DFT results

Al₄CoIr₅ (P4/mmm, tetragonal)
functional: HISS
density of states N(E) averaged over approximately E_F ± 0.2 eV: 0.093 states/eV per atom
spin polarisation of the electronic states near the Fermi level: 23.20 %
maximum site-projected spin moment: 2.424 μB

Y₂TeSe (P4mm, tetragonal), (110) surface, 5.8 Å thick film
functional: PBEsol
density of states N(E) averaged over approximately E_F ± 0.2 eV: 0.495 states/eV per atom